Simulation summary

monoclinic FInS4Sb2 (C2/m) / r²SCAN+rVV10 / conduction-band effective mass at 4° from the c axis 0.30 mₑ / electron effective mass along b 0.36 mₑ / electron effective mass m* along a direction tilted 4° from the reciprocal axis a* 0.75 mₑ